Simulation summary

diamond (C), substitutional I impurity, q = +2, 1 unpaired spin, defect density 1e20 cm⁻³, without phonon-carrier scattering; r²SCAN + T-matrix and Boltzmann transport (remark: this method missed its lab check on dopants that give free carriers; leaves out scattering by the defect's spin or reorientation); ⟨τ_ph-def⁻¹⟩ at 4 THz (mass difference only) 7.6 ns⁻¹; ⟨τ_ph-def⁻¹⟩ at 6 THz (mass difference only) 160 ns⁻¹; ⟨τ_ph-def⁻¹⟩ at 8 THz (mass difference only) 820 ns⁻¹; ⟨τ_ph-def⁻¹⟩ at 12 THz (mass difference only) 99 ns⁻¹; ⟨τ_ph-def⁻¹⟩ at 16 THz (mass difference only) 59 ns⁻¹; ⟨τ_ph-def⁻¹⟩ at 24 THz (mass difference only) 76 ns⁻¹